First-principles data

## clean Ge(100)-p(2×2) with buckled dimers vs. amorphous SiO₂ with 4.1 OH/nm², initial uptake of Ge2H6 with no inhibitor, precursor gas at 10 Pa
transition-state theory on optB88-vdW//r2SCAN+rVV10 (no better than guessing on published processes) results
remark: r2SCAN+rVV10 missed its lab check on sticking probabilities; first steps on ideal surfaces, not a film's selectivity; one patch of a glass that a learned potential made; the limits are for a further step that takes 1 s or no time; the slab has a lower form; this approach missed its lab check on selectivity; uptake on bare Ge may be too low
lower-limit uptake-rate ratio of bare germanium to SiO₂ at 400 °C (log10 scale): 6.0
lower-limit uptake-rate ratio of bare germanium to SiO₂ at 500 °C (log10 scale): 3.8
lower-limit uptake-rate ratio of bare germanium to SiO₂ at 600 °C (log10 scale): 2.1
upper-bound log10 relative uptake rate on clean, unpassivated Ge with respect to SiO₂ at 400 °C: 9.4
upper-bound log10 relative uptake rate on clean, unpassivated Ge with respect to SiO₂ at 500 °C: 8.5
upper-bound log10 relative uptake rate on clean, unpassivated Ge with respect to SiO₂ at 600 °C: 7.8